Simulation summary

Ti(CH2)Cl3/C49-TiSi2(021) (Si-terminated, a < c < b); rev-vdW-DF2; shortest interfacial Ti–Si bond, adsorbate Ti to surface Si 2.69 Å; d_min(Ti_ads-Ti_surf) 2.93 Å; shortest interfacial C–Si bond, adsorbate C to surface Si 1.91 Å; shortest interfacial C–Ti bond, adsorbate C to surface Ti 2.29 Å; shortest interfacial Cl–Ti bond, adsorbate Cl to surface Ti 2.83 Å; Ti-C bond length of the adsorbed species 2.32 Å